First-principles data

Within optB88-vdW//rev-vdW-DF2, CH3I adsorbed on Al/Cu-terminated η2-CuAl(001) (axes b < c < a) (remark: the same calculation in rev-vdW-DF2 missed its lab check on binding energies) is found to have a harmonic free energy of adsorption at 10 Pa (200 °C) of 0.43 eV, a harmonic free energy of adsorption at 10 Pa (300 °C) of 0.65 eV and a harmonic free energy of adsorption at 10 Pa (400 °C) of 0.85 eV.

N(CH₃)₃ on the Al-terminated (110) surface of D0₂₃ ZrAl₃ was studied in r²SCAN+rVV10//rev-vdW-DF2 (remark: the same calculation in rev-vdW-DF2 missed its lab check on binding energies), where its harmonic free energy of adsorption at 10 Pa (200 °C) equals 0.02 eV, its harmonic free energy of adsorption at 10 Pa (300 °C) equals 0.27 eV and its harmonic free energy of adsorption at 10 Pa (400 °C) equals 0.52 eV.

CHCCHCCO on Rh(100) was studied in r²SCAN+rVV10//rev-vdW-DF2 (remark: the same calculation in rev-vdW-DF2 missed its lab check on binding energies), where its harmonic free energy of adsorption at 10 Pa (200 °C) equals -4.97 eV, its harmonic free energy of adsorption at 10 Pa (300 °C) equals -4.65 eV and its harmonic free energy of adsorption at 10 Pa (400 °C) equals -4.33 eV.

Al(CH3CH(CH2)CH3)2(dmap) adsorbed on Al/Cu-terminated θ-CuAl2(101) (dmap: 1-dimethylamino-2-propoxide) was studied in r²SCAN+rVV10//rev-vdW-DF2 (remark: the same calculation in rev-vdW-DF2 missed its lab check on binding energies), where its harmonic free energy of adsorption at 10 Pa (200 °C) equals -0.38 eV, its harmonic free energy of adsorption at 10 Pa (300 °C) equals -0.07 eV and its harmonic free energy of adsorption at 10 Pa (400 °C) equals 0.23 eV.

Within optB88-vdW//rev-vdW-DF2, Al(N(CH3)2)2(dmap) adsorbed on Al-terminated NiAl(100) (dmap: 1-dimethylamino-2-propoxide) (remark: the same calculation in rev-vdW-DF2 missed its lab check on binding energies) is found to have a harmonic free energy of adsorption at 10 Pa (200 °C) of -1.82 eV, a harmonic free energy of adsorption at 10 Pa (300 °C) of -1.48 eV and a harmonic free energy of adsorption at 10 Pa (400 °C) of -1.15 eV.

Within r²SCAN+rVV10//rev-vdW-DF2, CO₂* on Al/Ru-terminated RuAl(110) (remark: the same calculation in rev-vdW-DF2 missed its lab check on binding energies; the slab's lower magnetic state isn't used) is found to have a harmonic free energy of adsorption at 10 Pa (200 °C) of 0.31 eV, a harmonic free energy of adsorption at 10 Pa (300 °C) of 0.55 eV and a harmonic free energy of adsorption at 10 Pa (400 °C) of 0.78 eV.

CF₃CHO on Ir(100) was studied in rev-vdW-DF2 (remark: this method missed its lab check on binding energies), where its harmonic free energy of adsorption at 10 Pa (200 °C) equals -0.06 eV, its harmonic free energy of adsorption at 10 Pa (300 °C) equals 0.23 eV and its harmonic free energy of adsorption at 10 Pa (400 °C) equals 0.52 eV.

CH3Br adsorbed on Sc/Si-terminated ScSi(010) (axes c < a < b) was studied in r²SCAN+rVV10//rev-vdW-DF2 (remark: the same calculation in rev-vdW-DF2 missed its lab check on binding energies), where its harmonic free energy of adsorption at 10 Pa (200 °C) equals 0.36 eV, its harmonic free energy of adsorption at 10 Pa (300 °C) equals 0.57 eV and its harmonic free energy of adsorption at 10 Pa (400 °C) equals 0.78 eV.

Within optB88-vdW//rev-vdW-DF2, Pt(CH₃)₂(CO)₂ on Pt(111) (remark: the same calculation in rev-vdW-DF2 missed its lab check on binding energies) is found to have a harmonic free energy of adsorption at 10 Pa (200 °C) of -1.31 eV, a harmonic free energy of adsorption at 10 Pa (300 °C) of -1.02 eV and a harmonic free energy of adsorption at 10 Pa (400 °C) of -0.74 eV.

Within RPBE//rev-vdW-DF2, AlH₂Cl on Al-terminated Ni₂Al₃(101̄1) (remark: the same calculation in rev-vdW-DF2 missed its lab check on binding energies) is found to have a harmonic free energy of adsorption at 10 Pa (200 °C) of -0.53 eV, a harmonic free energy of adsorption at 10 Pa (300 °C) of -0.27 eV and a harmonic free energy of adsorption at 10 Pa (400 °C) of -0.02 eV.

Within optB88-vdW//rev-vdW-DF2, SiHCl₃/ZrSi₂(021) (c < a < b setting, Si-terminated) (remark: the same calculation in rev-vdW-DF2 missed its lab check on binding energies) is found to have a harmonic free energy of adsorption at 10 Pa (200 °C) of 0.71 eV, a harmonic free energy of adsorption at 10 Pa (300 °C) of 0.95 eV and a harmonic free energy of adsorption at 10 Pa (400 °C) of 1.18 eV.